Computed values

Q: What does r2SCAN+rVV10 give for the reaction Sn-O-H* + InMe3 → Sn-O-InMe2* + CH4 (next cycle's ligand exchange; following O-H* + SnCl4 → O-SnCl3* + HCl and then O-SnCl3* + H2O → O-SnCl2(OH)* + HCl and then O-SnCl2(OH)* + H2O → O-SnCl(OH)2* + HCl and then O-SnCl(OH)2* + H2O → O-Sn(OH)3* + HCl; the grafted Sn is bonded to one O and one OH of the surface) on α-cristobalite SiO2(101) with a single-silanol density of 4.9 nm⁻² (1.63 nm² supercell) (remark: this method missed its lab check on barriers; other bonds change too; the starting surface has a lower form)?
A: The Ea (from the adsorbed state) is 0.64 eV, the transition-state energy relative to the separated reactants is -0.39 eV, the reverse activation barrier Ea,r with respect to the adsorbed products is 1.54 eV and the overall energy barrier including desorption (largest rise from any state to a subsequent one) is 0.64 eV.

Task: estimate the HSE06-D3(BJ)//r2SCAN+rVV10 result for the reaction N-Si(SiCl3)Cl2* + N2H4 → N-Si(SiCl3)Cl(NHNH2)* + HCl (co-reactant's ligand exchange; following N-H* + Si2Cl6 → N-Si(SiCl3)Cl2* + HCl; the grafted Si is bonded to one NH of the surface; SiCl3 = trichlorosilyl) on β-Si3N4(0001) with 6.0 NH2 and 6.0 NH per nm² (1.50 nm² cell) (remark: r2SCAN+rVV10 missed its lab check on barriers; a higher saddle may lie on the way).
Answer: activation barrier from the adsorbed state 0.90 eV, transition-state energy relative to the separated reactants 0.18 eV, Eb,rev referenced to the adsorbed products 0.85 eV and overall energy barrier including desorption (largest rise from any state to a later one) 1.13 eV

Q: What does r2SCAN+rVV10 give for the etch step (*Ge)GeH3 + *Ge-H → *Ge + *Ge + GeH4(g) (GeH4 leaving, with a neighbour's H; once the site has reacted with 2 H2) on Ge(100)-(2×1):H with one H per dimer atom (1.28 nm² surface cell) (remark: this method missed its lab check on barriers)?
A: The Ea is 1.51 eV and the overall energy barrier (largest increase from any state to a subsequent one, including desorption) is 1.51 eV.

Task: estimate the HSE06-D3(BJ)//r2SCAN+rVV10 result for the reaction P(SiH3)3(g) → P(SiH3)2* + SiH3* (dissociative adsorption) at neighbouring atoms of two dimers in one row (bare Si and bare Si) on Si(001)-(2×1) with all other surface sites capped by H (2.36 nm² surface cell) (remark: r2SCAN+rVV10 missed its lab check on barriers; a lower path may exist).
Answer: activation barrier from the adsorbed state 0.12 eV, transition-state energy relative to the separated reactants -1.74 eV and reverse activation energy 1.43 eV